Calculated properties

According to HSE06, the (101) twin boundary in monoclinic HfO2 with Zr substituted on a Hf site (charge 0, one solute atom per 0.82 nm²) (remark: not checked against measurements) has a segregation energy at the most stable site, relative to a substitutional site in bulk HfO2 (negative = favorable segregation) of -0.04 eV.

At the ωB97X-D3(BJ) level, the transition state for the protolysis reaction Co(CH2CHCH2)(CO)3 + CH3CH(CH3)OH → Co(CH3CH(CH3)O)(CO)3 + CH3CHCH2 in the gas phase (triplet path) shows a bond-forming H···C distance of 1.45 angstrom and a MBO(H···C) for the bond being formed of 0.51.

According to r2SCAN, cleavage on the (210) plane of TiC (Fm-3m) (cut between atomic planes 0.97 Å apart, with Ti and C outermost on both sides) (remark: not checked against measurements) has an ideal work of separation W_sep to create two unrelaxed surfaces of 6.75 J/m^2, an ideal cleavage strength (rigid separation) of 44.2 GPa, an opening displacement at peak traction of 0.55 angstrom and an unrelaxed cleavage energy per broken bond of 1.47 eV.

According to harmonic transition-state theory on r2SCAN+rVV10//rev-vdW-DF2, N2H4* + F* -> NH2NH* + HF* on Ir (100) (remark: the same calculation in rev-vdW-DF2 missed its lab check on barriers) has a log10 of the site-normalized backward rate constant in s⁻¹ at unit coverages, 300 °C of 10.1.